Compound & Space group & Case & Method & Remark & Result \\
\hline
(11-20)-oriented Bi1 Cu1 S2 surface & R-3m & 10.4-Å-thick slab & SOGGA & doubtful: it includes the strain energy of another functional's geometry & surface energy σ 0.4 J/m² \\
YRhPdIn & F-43m & - & N12 & - & density of states N(E) averaged over approximately EF ± 0.4 eV 0.631 states/eV per atom \\
V3Zn2N & P4132 & (001) surface, 9.7 Å film & PBEsol & - & surface energy σ 3.0 J/m² \\
Ag1 S2 Ta1 & P6_3/mmc & - & SevenNet-l3i5 (machine-learned potential) & - & formation energy from the elements -0.8 eV atom⁻¹ \\
Ge4 Se1 Sn4 Te7 & P1 & neutral point defect Se_Te (site 3 of 7), 32-site supercell & r2SCAN & - & avg. 1NN radial relaxation around the defect (+ outward, − inward) -0.068 Å; max. displacement of host atoms 0.151 Å \\
Hf3 N6 Ta1 Ti2 & C2/m & - & HSE06 & doubtful: it includes the strain energy of another functional's geometry & formation energy from the elements -1.6 eV atom⁻¹ \\
In1 Pd3 & Pm-3m & point defect Bi_Pd, 1/24 substitution & r2SCAN & - & ΔE_sub -0.1 eV \\
CdZn2S2Te & P3m1 & - & vdW-DF3-opt2 & - & calculated occupied-unoccupied gap 0.162 eV \\
F6 Li2 Ti1 & P-31m & point defect O_F, dopant: O, 2.78% & PBEsol & - & lattice constant a 4.893 Å; c 4.432 Å; average distance from the impurity site to the 3 nearest atoms 1.998 Å; relative variation of the volume per atom 0.316 % \\
(10-10)-oriented Ga1 Mn3 surface & P6_3/mmc & 8.8-Å-thick slab & HSE12s & not the ground state & density of states N(E) averaged over approximately EF ± 0.2 eV 0.436 states/eV per atom; spin polarisation near the Fermi level -19.40 %; highest spin magnetic moment among all atomic sites 4.121 Bohr magnetons \\
Mg4 S1 Se3 & P-43m & - & PET-OMat-S (machine-learned potential) & - & bulk elastic modulus 47 GPa \\
Mg9 Si5 & P6_3/m & point defect Ag_Mg (4-fold site), 1/18 substitution & optPBE-vdW & doubtful: it includes the strain energy of another functional's geometry & ΔE_sub 0.5 eV \\